Formula & System & Method & Remark & Result \\
\hline
cleavage of the Ge–O bond of the germanium silicate cluster model GeF$_{3}$-OSi(OH)$_{3}$ by OH⁻ in water & 3 added explicit waters, c(etchant) = 1 mol/L, along the associative path & ωB97M-V/SMD//B3LYP-D4 & this method missed its lab check & electronic part (gas phase) of the Gibbs activation barrier at 25 °C 89.0 kJ mol⁻¹; continuum solvation contribution to the Gibbs energy of activation at 25 °C -54.0 kJ mol⁻¹; ZPE correction to the activation free energy at 25 °C -1.4 kJ mol⁻¹; ΔH‡_thermal (25 °C, excl. ZPE) -3.9 kJ mol⁻¹; entropic contribution (−TΔS‡) to the Gibbs free energy of activation at 25 °C 9.8 kJ mol⁻¹ \\
gaseous FeCpEt(CO) & name: carbonyl(cyclopentadienyl)(ethyl)iron & G0W0@ωB97X-D3(BJ)//ωB97X-D3(BJ) & not checked against measurements; a ground state's spin is unsure & binding energy of occupied level 1, counted from the highest, with levels of like energy grouped 7.2 eV; binding energy of occupied level 2, counted from the highest, with levels of like energy grouped 7.5 eV; binding energy of occupied level 3, counted from the highest, with levels of like energy grouped 8.3 eV; binding energy of occupied level 4, counted from the highest, with levels of like energy grouped 8.3 eV; binding energy of occupied level 5, counted from the highest, with levels of like energy grouped 9.4 eV; binding energy of occupied level 6, counted from the highest, with levels of like energy grouped 12.5 eV \\
Si$_{0.5}$Ge$_{0.5}$(100) 2×1 with a single F bonded to each dimer atom & etch step (*GeF)(*Si)2SiF + F(g) → (*Si)2SiF2 + *GeF• (F• breaking the Si-Ge dimer bond, from the Si side), site Si initially bonded to F (1.59 Å), Si (2.35 Å), Si (2.36 Å) and Ge (2.47 Å), 1.22 nm² cell & RPBE//r2SCAN+rVV10 & not checked against measurements; one random arrangement of the alloy & reaction energy from the separated reactants to the product -3.98 eV \\
corundum (aluminum(III) oxide) & substitutional F impurity at the O site paired with a substitutional Mg impurity at the Al site (F$_\text{O}$–Mg$_\text{Al}$), charge -1, spin 1/2, about C1 symmetry, nucleus: O with 4 Al at 1.86 to 1.99 Å, 1.9 Å from the atom with the most spin & r2SCAN on HSE06 geometries & this charge is never the stable one; in a test radical the isotropic part was over 25% off the all-electron value & Fermi contact hyperfine coupling a$_{iso}$ of ¹⁷O -64.3 MHz; axial component of the ¹⁷O hyperfine tensor, (A∥ − A$_{iso}$)/2 -3.08 MHz \\
wurtzite AlN with Li on 8.33% of the cation sites and Si on 16.7% of the cation sites & stress-free, one quasi-random Al36Si8Li4N48 cell, lowest unconstrained path found for polarization reversal in 48 formula units & HSE06 on r2SCAN+rVV10 geometries & not checked against measurements & ferroelectric switching barrier 89.5 meV per formula unit \\
GaEt3 adsorbed on fluorinated bixbyite In2O3(111), with 3.4 bridging F per nm² & molecularly adsorbed at 0.56 per nm² & ωB97M-V//r2SCAN+rVV10 & not checked against measurements; at best metastable, as a reacted form is lower in r2SCAN+rVV10 & adsorbate binding energy E$_{b}$ (more negative = stronger binding) -1.40 eV \\
α-cristobalite SiO2(101) with 4.9 single silanols per nm² & band of the bend of SiH bonded to two N and O (the higher in wavenumber of 2 such; one mode per cell) at the reacting site after the step O-SiMe3* + SiH(NMe2)3 → O-SiH(NMe2)2* + SiMe3(NMe2) (earlier: SiMe3(NMe2) binds at O-H and loses NMe2 as HNMe2), 1.6 nm² cell & PBEsol & not checked against measurements; the product may have lower forms & IR intensity per cell with the field normal to the surface 16 km/mol \\
interstitial H near the interface of pseudomorphic Si on Si0.75Ge0.25(001) & 2.7 Å into the Si$_{0.75}$Ge$_{0.25}$ from interface 1, 2 Si neighbours at charge +1, 1 Si at charge -1 & HSE06 & one site in one model; a metastable level; this method missed its lab check; includes rebonding & trap energy E$_{T}$ − E$_{v}$ in Si$_{0.75}$Ge$_{0.25}$ band-edge reference, vertical transition -1 → 0 0.15 eV; ionic relaxation energy in charge state 0 after a vertical transition from charge state -1 0.28 eV; ΔQ (0/-1) 5.3 amu^½ Å \\